{"formula": "Ti₂W₃C₂N₃", "sg": "P3m1", "xc": "PBEsol+DMFT", "max. long-lived d moment (PM state) [μB]": 0.210, "largest instantaneous d-electron local moment [μB]": 1.506, "effective mass enhancement": 1.175}
{"formula": "TiBrCl₂", "sg": "P1", "xc": "PBEsol+DMFT", "max. long-lived d moment (PM state) [μB]": 0.983, "largest instantaneous d-electron local moment [μB]": 1.427}
{"formula": "BaTiN2", "sg": "P4/nmm", "xc": "PBEsol+DMFT", "max. long-lived d moment (PM state) [μB]": 0.013, "largest instantaneous d-electron local moment [μB]": 1.382}
{"formula": "ordered Hf₀.₅Ti₀.₅IrAuGa", "sg": "P4̄m2", "xc": "PBEsol+DMFT", "max. long-lived d moment (PM state) [μB]": 0.096, "largest instantaneous d-electron local moment [μB]": 1.548, "effective mass enhancement": 1.030}
{"formula": "MnCo₂Ga₃", "sg": "P4/mmm", "case": "(110)-plane biaxial strain: -1.2%", "xc": "PBEsol+DMFT", "max. long-lived d moment (PM state) [μB]": 2.679, "largest instantaneous d-electron local moment [μB]": 3.064}
{"formula": "ordered NiGa₀.₅Al₀.₅", "sg": "Fm3̄m", "xc": "PBEsol+DMFT", "max. long-lived d moment (PM state) [μB]": 0.051, "largest instantaneous d-electron local moment [μB]": 0.942, "effective mass enhancement": 1.177}
{"formula": "Sc₂HfRu₂", "sg": "P3̄m1", "xc": "PBEsol+DMFT", "max. long-lived d moment (PM state) [μB]": 0.029, "largest instantaneous d-electron local moment [μB]": 1.435, "effective mass enhancement": 1.031}
{"formula": "NbWPt2", "sg": "Pmmm", "xc": "PBEsol+DMFT", "max. long-lived d moment (PM state) [μB]": 0.092, "largest instantaneous d-electron local moment [μB]": 1.710, "effective mass enhancement": 1.030}
{"formula": "TiAg₂", "sg": "P4/nmm", "xc": "PBEsol+DMFT", "max. long-lived d moment (PM state) [μB]": 0.080, "largest instantaneous d-electron local moment [μB]": 1.671, "effective mass enhancement": 1.115}
{"formula": "RhPt", "sg": "P4/nmm", "xc": "PBEsol+DMFT", "max. long-lived d moment (PM state) [μB]": 0.193, "largest instantaneous d-electron local moment [μB]": 1.311, "effective mass enhancement": 1.161}
{"formula": "MoW₂Co", "sg": "Ama2", "xc": "PBEsol+DMFT", "max. long-lived d moment (PM state) [μB]": 0.477, "largest instantaneous d-electron local moment [μB]": 1.745, "effective mass enhancement": 1.357}
{"formula": "Nb₂AlC", "sg": "R3̄m", "case": "(0001)-plane biaxial strain: +3%", "xc": "PBEsol+DMFT", "max. long-lived d moment (PM state) [μB]": 0.067, "largest instantaneous d-electron local moment [μB]": 1.702, "effective mass enhancement": 1.080}
{"formula": "CoCuSn₂", "sg": "P3̄m1", "xc": "PBEsol+DMFT", "max. long-lived d moment (PM state) [μB]": 0.191, "largest instantaneous d-electron local moment [μB]": 1.365, "effective mass enhancement": 1.284}
{"formula": "WHfNbO6", "sg": "P1", "case": "on the lattice of WHfTiO6", "xc": "PBEsol+DMFT", "max. long-lived d moment (PM state) [μB]": 0.323, "largest instantaneous d-electron local moment [μB]": 1.450, "effective mass enhancement": 1.175}
{"formula": "MgTaRu₂", "sg": "P4/mmm", "xc": "PBEsol+DMFT", "max. long-lived d moment (PM state) [μB]": 0.059, "largest instantaneous d-electron local moment [μB]": 1.422, "effective mass enhancement": 1.100}
{"formula": "NbWB2", "sg": "Pmc21", "xc": "PBEsol+DMFT", "max. long-lived d moment (PM state) [μB]": 0.027, "largest instantaneous d-electron local moment [μB]": 1.674, "effective mass enhancement": 1.030}
{"formula": "MgZrRhIn", "sg": "F4̄3m", "xc": "PBEsol+DMFT", "max. long-lived d moment (PM state) [μB]": 0.083, "largest instantaneous d-electron local moment [μB]": 1.192, "effective mass enhancement": 1.062}
{"formula": "CoPdCu2N", "sg": "P4/mmm", "case": "-3% biaxial strain in the (001) plane", "xc": "PBEsol+DMFT", "remark": "doubtful: differences from other cells or methods may come from unequal k-meshes, smearings or other settings", "max. long-lived d moment (PM state) [μB]": 1.425, "largest instantaneous d-electron local moment [μB]": 1.735}
{"formula": "NbS (niobium monosulfide)", "sg": "P6̄m2", "case": "(101̄0)-plane biaxial strain: -1%", "xc": "PBEsol+DMFT", "max. long-lived d moment (PM state) [μB]": 0.124, "largest instantaneous d-electron local moment [μB]": 1.716, "effective mass enhancement": 1.115}
{"formula": "CuSn3O4", "sg": "Amm2", "xc": "PBEsol+DMFT", "max. long-lived d moment (PM state) [μB]": 0.003, "largest instantaneous d-electron local moment [μB]": 0.193, "effective mass enhancement": 1.000}
{"formula": "B2 TiRu", "xc": "PBEsol+DMFT", "max. long-lived d moment (PM state) [μB]": 0.000, "largest instantaneous d-electron local moment [μB]": 1.556, "effective mass enhancement": 1.115}
{"formula": "CoNi₇", "sg": "Fm3̄m", "case": "fixed CoIr₇ cell", "xc": "PBEsol+DMFT", "max. long-lived d moment (PM state) [μB]": 1.883, "largest instantaneous d-electron local moment [μB]": 1.993}
{"formula": "C54 TiGe2", "sg": "Fddd", "case": "-1% uniaxial strain along [001]", "xc": "PBEsol+DMFT", "max. long-lived d moment (PM state) [μB]": 0.056, "largest instantaneous d-electron local moment [μB]": 1.635, "effective mass enhancement": 1.111}
{"formula": "NaRhTe₂", "sg": "R3̄m", "xc": "PBEsol+DMFT", "max. long-lived d moment (PM state) [μB]": 0.024, "largest instantaneous d-electron local moment [μB]": 1.127}
{"formula": "Co4AlSi3", "sg": "Im-3m", "xc": "PBEsol+DMFT", "max. long-lived d moment (PM state) [μB]": 0.300, "largest instantaneous d-electron local moment [μB]": 1.317, "effective mass enhancement": 1.548}
{"formula": "CaLaNb₂O₆", "sg": "R32", "xc": "PBEsol+DMFT", "max. long-lived d moment (PM state) [μB]": 0.382, "largest instantaneous d-electron local moment [μB]": 1.570, "effective mass enhancement": 1.359}
{"formula": "RuPt", "sg": "P4/mmm", "xc": "PBEsol+DMFT", "max. long-lived d moment (PM state) [μB]": 0.251, "largest instantaneous d-electron local moment [μB]": 1.617, "effective mass enhancement": 1.200}
{"formula": "ordered Co₄Si₀.₅Ge₀.₅", "sg": "P4/m", "xc": "PBEsol+DMFT", "max. long-lived d moment (PM state) [μB]": 0.535, "largest instantaneous d-electron local moment [μB]": 1.520, "effective mass enhancement": 1.899}
{"formula": "MgNiO₂", "sg": "I4₁/amd", "case": "under biaxial strain of +2% in the (001) plane, other dimensions fixed", "xc": "PBEsol+DMFT", "remark": "not the ground state", "max. long-lived d moment (PM state) [μB]": 1.891, "largest instantaneous d-electron local moment [μB]": 1.918}
{"formula": "η-manganese(II) nitride", "case": "-2.4% axial strain in the [001] direction", "xc": "PBEsol+DMFT", "max. long-lived d moment (PM state) [μB]": 4.142, "largest instantaneous d-electron local moment [μB]": 4.256}
{"formula": "TaCr2", "sg": "Fd-3m", "xc": "PBEsol+DMFT", "max. long-lived d moment (PM state) [μB]": 0.213, "largest instantaneous d-electron local moment [μB]": 1.973, "effective mass enhancement": 1.219}
{"formula": "NbVRu", "sg": "I4mm", "xc": "PBEsol+DMFT", "max. long-lived d moment (PM state) [μB]": 0.264, "largest instantaneous d-electron local moment [μB]": 1.863, "effective mass enhancement": 1.247}